the mean of r2SCAN and BEEF-vdW run on O* on +6%-strained Cu/Cu/Ni(111) finished: O adsorption energy at 1/4 ML coverage = -1.77 eV, adsorption energy of oxygen on increasing the coverage from 1/4 to 1/2 ML = -0.44 eV, swap energy of the two topmost layers of the oxygen-covered surface = 0.00 eV per atom
r2SCAN (VASP, relaxed) run on sample 18 of the Si0.5Ge0.5/amorphous Ti0.50(Si,Ge)0.50 junction with Si replaced by B at site 1 of plane 1 (neighbour shell of 1 Ti, 1 Ge and 3 Si) finished: E_seg relative to the bulk = -0.65 eV, change in n-type Schottky barrier height = 0.180 eV, volume increase due to the dopant = -8.22 Å^3
r2SCAN (VASP, relaxed, repeats: 2x1x1, spin orbit: False) run on Te hopping along As(for O)-Si⁴⁺-CH2(for O) in amorphous SiO2, model E (around 31: Si-O-Si 120° and 120°) finished: ΔE_f referenced to the same atom in the Si crystal = -1.73 eV
the mean of r2SCAN and BEEF-vdW run on chemisorbed oxygen on Ti(0001) with +0.7% lattice strain finished: O adsorption energy at 1/4 ML coverage = -6.09 eV, swap energy of the two topmost layers of the oxygen-covered surface = 0.00 eV per atom
r2SCAN (VASP, relaxed, arrangements: 3) run on As migration along the Si¹⁺–Si¹⁺–O path at the Si(110)/SiO2 interface under -1.2% strain (model A, entry 29, Si–Si bond length 2.38 Å, Si–O–Si bond angle 143°) finished: energy difference for the hop (final minus initial) = 0.800 eV
kinetic Monte Carlo on BEEF-vdW (Quantum ESPRESSO) run on oxygen on Co(0001), after 100 L of O2 at 250 K finished: O adatom coverage = 0.33 ML
r2SCAN (VASP, relaxed, arrangements: 3, test path: True) run on S hopping along Si³⁺-O-Si⁴⁺ at a Si(110)/SiO2 interface, model B (across 26: Si-O-Si 138°) finished: E_m = 0.21 eV
r2SCAN (our DFT code, on a learned potential's structure, mesh ang: 32) run on a Σ7(123) grain boundary in Mo with its tight atom taken out, in a 2-fold cell finished: ΔE_seg per defect = -1.72 eV, grain boundary energy per unit area = 2.701 J m⁻²
HSE06 hybrid DFT run on Si migration along the Si⁰–Si²⁺–O path at the Si(001)/SiO2 interface (model A, entry 38, Si–Si = 2.34 Å, ∠Si–O–Si = 143°) finished: ΔE_f referenced to the same atom in the Si crystal = 4.20 eV, energy difference for the hop (final minus initial) = 1.07 eV, E_m = 1.24 eV
BEEF-vdW (VASP) run on oxygen adlayer formed by exposing Pt(111) to 1 langmuirs of O2 at 450 K finished: adsorption energy of the last O atoms added = -0.95 eV, ⟨E_ads(O)⟩ = -0.95 eV
r2SCAN meta-GGA run on Sb-doped a-Ti0.50Si0.50/Si contact (wide sample 9, dopant on Si site 2 in plane 1, coordination: 1 Ti + 4 Si) finished: volume increase due to the dopant = 5.74 Å^3, energy left over after taking out the dopant atom = -0.046 eV, absolute value of the volume change that persists after the dopant is removed = 2.0 Å^3
r2SCAN meta-GGA run on Ir Σ3(111) GB + N (interstitial, site 2) finished: ΔE_seg per defect = -1.43 eV, grain boundary expansion = 1.11 Å
r2SCAN (VASP, unrelaxed) run on Se for Ge in plane 5 (site 8, with 1 Ge and 3 Si as neighbours) at a contact of amorphous Ti0.50(Si,Ge)0.50 on Si0.5Ge0.5, wide sample 3 finished: E_seg relative to the bulk = -0.68 eV, change in n-type Schottky barrier height = -0.609 eV
HSE06 (CP2K, on relaxed structures, arrangements: 3) run on interfacial B diffusion step along O-Si⁴⁺-O in thick Si(001)/SiO2 with interface roughness (model C, site 34, θ(Si-O-Si) = 150° and 149°, q = +1) finished: energy difference for the hop (final minus initial) = -1.55 eV
BEEF-vdW (VASP, free layers: 2, k points: 12, layers: 4, spin orbit: False) run on O/Re/Os/Re(0001) at -1% strain finished: O adsorption energy at 1/4 ML coverage = -3.41 eV, frequency of the oxygen vibration normal to the surface at 1/4 ML coverage = 532 cm-1
LDA (CP2K, on a learned potential's structure) run on Mo Σ17(410) GB with interstitial O at site 1 finished: area-specific resistance = 0.962 fΩ m²
r2SCAN (our DFT code, unrelaxed, k points: 2, spin orbit: False) run on In substituting for Si in plane 2 (site 1, 4 Si neighbors) at the a-Ti0.33Si0.67/Si interface, sample 2 finished: E_seg relative to the bulk = -0.05 eV, change in n-type Schottky barrier height = 0.348 eV
r2SCAN (VASP, relaxed) run on As substituting for Si in plane 4 (site 1, 4 Si neighbors) at the a-Ti0.50Si0.50/Si interface, sample 14 finished: E_seg relative to the bulk = -0.3 eV, change in n-type Schottky barrier height = -0.461 eV, volume increase due to the dopant = 3.01 Å^3
the mean of r2SCAN and BEEF-vdW run on oxygen adlayer formed by exposing Cu(111) to 10 langmuirs of O2 at 450 K (remark: a bulk oxide is more stable; a saddle wasn't confirmed) finished: adsorption energy of the last O atoms added = -1.55 eV, ⟨E_ads(O)⟩ = -1.60 eV
r2SCAN (VASP, unrelaxed, k points: 2) run on B dopant occupying Si site 2 in plane 2 of an amorphous Ti0.50Si0.50 contact to Si (1 Ti and 4 Si nearest neighbors, sample 26) finished: E_seg relative to the bulk = -0.96 eV, change in n-type Schottky barrier height = 0.160 eV
r2SCAN (our DFT code, free layers: 2, k points: 12, layers: 4) run on O/Ir/Rh/Ir(111) at -3% strain finished: O adsorption energy at 1/4 ML coverage = -1.61 eV
LDA (Quantum ESPRESSO, on a learned potential's structure, mesh ang: 32) run on rhodium Σ11(113) boundary hosting hydrogen in interstitial void no. 1 finished: ΔE_seg per defect = -0.21 eV, grain boundary energy per unit area = 0.3 J m⁻²
r2SCAN (our DFT code, on a learned potential's structure, coarse mesh) run on (11-22) grain boundary in ruthenium where C occupies void 1 and O occupies void 3 finished: ΔE_seg per defect = -0.68 eV, grain boundary energy per unit area = -0.14 J m⁻²
r2SCAN (VASP, relaxed, arrangements: 3, test path: True) run on C migration along the Si⁰–Si²⁺–O path at the Si(001)/SiO2 interface (model A, entry 38, Si–Si distance 2.34 Å, Si–O–Si angle 143°) finished: E_m = 3.89 eV
r2SCAN (our DFT code, on a learned potential's structure, mesh ang: 32) run on W Σ9(114) grain boundary with O at interstitial site 1 (2× supercell) finished: ΔE_seg per defect = -2.53 eV, grain boundary energy per unit area = 1.72 J m⁻²
HSE06 (VASP, unrelaxed, k points: 2) run on P substituting for Si in plane 4 (site 4, 4 Si neighbors) at the a-Ti0.50Si0.50/Si interface, sample 14 finished: E_seg relative to the bulk = -0.27 eV, change in n-type Schottky barrier height = -0.610 eV
LDA (CP2K, on a learned potential's structure, mesh ang: 28, transmission mesh ang: 130) run on (31-40) grain boundary in ruthenium where S occupies void 1 and O occupies void 3 finished: area-specific resistance = 1.000 fΩ m²
r2SCAN meta-GGA run on a Σ11(113) grain boundary in Cu with C in hole 1, in a 2-fold cell finished: ΔE_seg per defect = -0.86 eV, grain boundary energy per unit area = -0.3 J m⁻², grain boundary expansion = 0.309 Å, area-specific resistance = 0.536 fΩ m²
HSE06 + SOC run on antimony replacing silicon at site 1 (surrounded by 3 Ge and 1 Si) in atomic layer 3 of sample 7 of an amorphous Ti0.50(Si,Ge)0.50 contact on Si0.5Ge0.5 finished: E_seg relative to the bulk = -0.58 eV, change in n-type Schottky barrier height = -0.970 eV
r2SCAN (CP2K, on a learned potential's structure, mesh ang: 28, transmission mesh ang: 130) run on second structural variant of the Σ19(331) boundary in copper with oxygen segregated to interstitial position 2 finished: area-specific resistance = 0.692 fΩ m²
r2SCAN (our DFT code, on a learned potential's structure, cutoff ev: 520, lead ang: 28, mesh ang: 34, transmission mesh ang: 130) run on Ir Σ3(112) GB + O (interstitial, site 1) finished: area-specific resistance = 0.653 fΩ m²
HSE06 (CP2K, on relaxed structures, force limit: 0.03, spin orbit: False) run on Si hopping along O-Ir(for Si⁴⁺)-O at a Si(110)/SiO2 interface, model D (around 29: Si-O-Si 158° and 144°) finished: energy difference for the hop (final minus initial) = -0.950 eV